First-principles data

Pt$_4$In$_7$Sn (P$\bar{4}$3m); PET-OMAD-S (machine-learned potential); cell volume per atom: 22 Å³/atom
Ag2SiSe3 (Cmc21); hybrid DFT (HSE06); formation energy from the elements: -0.4 eV atom⁻¹
Na$_2$TaBiO$_6$ (R3), pressurized to 8 GPa; DFT (r2SCAN); cell length a: 5.485 angstrom; c lattice constant: 13.54 angstrom; mass density: 7.510 g/cm3; average nearest-neighbour interatomic distance: 2.025 angstrom; distance from oxygen to the closest atom in its first coordination shell: 1.945 angstrom; longest O bond length in the first coordination shell: 2.254 angstrom
Ca$_2$GeSe$_3$ (P$\bar{3}$m1), lattice parameters set to Ca$_2$SnSe$_3$ values; DFT (r2SCAN); average nearest-neighbour interatomic distance: 2.982 angstrom; mean Ge-site bond distance (CN = 6): 2.944 angstrom
SnMo$_2$S$_5$Se (Cm), (001)-plane biaxial strain: -1%; r2SCAN+rVV10; cell volume per atom: 21 Å³/atom
K$_3$NaN$_4$I$_2$ (Cm); DFT (r2SCAN); cell volume per atom: 27 Å³/atom
Rb$_2$SF$_4$Cl$_2$ (I4/m); DFT (PBEsol) (remark: doubtful); electron effective mass: 1.82 m0
TaCo2Cu (P4/mmm); SevenNet-l3i5 (machine-learned potential); incompressibility: 216 GPa
pyrite-type RuS$_2$ (Pa$\bar{3}$); hybrid DFT (HSE06); calculated minimum vertical band gap: 2.184 eV [measured: smallest direct gap = 1.85 eV]
Sc2O2Se (P-3m1); HSE03; calculated energy band gap: 1.9 eV
WRuN$_2$ (P3m1); PET-MAD-S 1.6 (machine-learned potential) (remark: doubtful: it relaxed to a cell whose proportions differ from the given one's by over 8%); incompressibility: 268 GPa
hexagonal BN, +1.5% shear deformation between [1$\bar{1}$00] and [0001]; rVV10; wavenumber of the lowest-lying optical phonon at the Brillouin zone centre (negative if imaginary): 46.48 cm^-1
Li$_2$RuIn (F$\bar{4}$3m); rSCAN; cell volume per atom: 15 Å³/atom
RhAl$_3$ (Pmmn); DFT (PBEsol); incompressibility: 145 GPa
SrCuSeF (P4/nmm), +2% uniaxial strain along [110], other dimensions held; HISS (remark: without LO-TO splitting); maximum zone-center phonon frequency (no LO-TO splitting): 301 cm^-1
CsMgAgSe2 (Cmme); DFT (PBEsol); incompressibility: 21 GPa